Task: estimate the r2SCAN+rVV10 result for GaCl3 adsorbed on a full inhibitor layer of aniline (bound by aniline → C6H6N* + ½ H2; 2.6 per nm²), less one molecule per cell, on Mo (110), bare (1.54 nm² cell) (remark: not checked against measurements).
Answer: molecular adsorption energy, E(surface + molecule) − E(surface) − E(molecule) -1.78 eV

Q: What does ωB97M-V//ωB97X-D3(BJ) give for the gas-phase dissociative electron attachment e⁻ + HfCl(NMe2)2 → Hf(NMe2)2⁻ + Cl (remark: not checked against measurements)?
A: The minimum energy thermochemically required for the reaction at 0 K is 5.23 eV.

Q: What does RPBE//r2SCAN+rVV10 give for the ligand transfer F* + Ga(NMe2)3 → NMe2* + GaF(NMe2)2, which hands NMe2 to a top Hf atom (originally bonded to 5 F and 1 O) on amorphous HfO2 with 6.7 F per nm² (1.19 nm² cell) (remark: not checked against measurements; one patch of a glass that a learned potential made; the surface is metastable, as it has a lower form)?
A: The reactant adsorption energy before reaction (negative means binding) is -0.30 eV, the reaction energy before product desorption, relative to the separated reactants is 0.48 eV and the ΔE (separated reactants → separated products, most stable surface structure found) is 0.44 eV.

Q: What does r2SCAN ΔSCF on r2SCAN+rVV10 geometries give for an N atom (bonded to 2 C and Si, and to Ga of the surface) of intact adsorbed SiH3(NMe2) on InGaZnO4 (amorphous, 6.9 surface OH per nm²) (coverage 0.86 per nm²) (remark: not checked against measurements; one small patch, and a learned potential made the glass; the surface is metastable, as it has a lower form; partly dissociated, with a bond stretched by over 18%)?
A: The core-level N 1s binding-energy shift (relative to N bonded to 2 C and Si in gaseous SiH3(NMe2)) is -0.72 eV, the initial-state part of the N 1s shift (relative to N bonded to 2 C and Si in gaseous SiH3(NMe2)) is 0.78 eV and the final-state (screening) part of the N 1s shift (relative to N bonded to 2 C and Si in gaseous SiH3(NMe2)) is -1.50 eV.

Task: estimate the r2SCAN+rVV10//rev-vdW-DF2 result for alpha-WB (space group I41/amd) (remark: not checked against measurements).
Answer: enthalpy of formation at 298 K (harmonic approximation) -0.401 eV/atom

Q: What does a collision-limit estimate on PBE0-D3(BJ) give for the gas-phase reaction Pd(CO)2 → Pd(CO) + CO (remark: not checked against measurements)?
A: The upper limit of log10 k∞ (k∞ in s⁻¹) at 200 °C is 0.8, the upper limit of log10 k∞ (k∞ in s⁻¹) at 300 °C is 3.5 and the upper limit of log10 k∞ (k∞ in s⁻¹) at 400 °C is 5.5.

Q: What does rev-vdW-DF2 give for the band of the Al-N stretch of NH2 bonded to Al (mixed with the motion of the slab's own bonds; the lower in wavenumber of 2 such; 2 modes per cell) at the reacting site before the step N-H* + MoO2Cl2 → N-MoO2Cl* + HCl on AlN(10-10), with one NH2 on each top Al and one H on each top N (0.9 nm² cell)?
A: The mean bond length ⟨r⟩ of the stretching bonds is 1.844 angstrom.

Q: What does CCSD(T)//ωB97X-D3(BJ) give for the gas-phase DEA channel SbH2(SiH3) + e⁻ → SbH2⁻ + SiH3 (remark: not checked against measurements)?
A: The minimum energy thermochemically required for the reaction at 0 K is 1.07 eV.

Task: estimate the HSE06-D3(BJ)//r2SCAN+rVV10 result for the reaction BuSH → SBu* + H* (by S-H scission; BuSH = butanethiol) on germanium (100) surface, 2×1 dimer reconstruction, with one hydrogen atom on each dimer atom (1.28 nm² cell) (remark: not checked against measurements).
Answer: energy change of reaction from isolated reactants to adsorbed products -0.55 eV

Q: What does ωB97M-V//PBE0-D3(BJ) give for the gas-phase reaction CH3CHNH → CH3CN + H2 (remark: this method missed its lab check on main-group barriers)?
A: The single-step activation enthalpy at 298 K is 388.0 kJ mol⁻¹.

Task: estimate the CCSD(T)//ωB97X-D3(BJ) result for electron-impact ion-pair formation from gas-phase AlH2(OH2) producing AlH2⁻ and H2O⁺ (remark: not checked against measurements).
Answer: minimum energy thermochemically required for the reaction at 0 K 12.05 eV

Task: estimate the ωB97M-V//ωB97X-D3(BJ) result for gaseous AlH2Br (name: bromodihydridoaluminium).
Answer: ΔE_relax (cation, neutral geometry → cation geometry) -0.26 eV and change in anion energy upon geometry optimization from the neutral structure -0.47 eV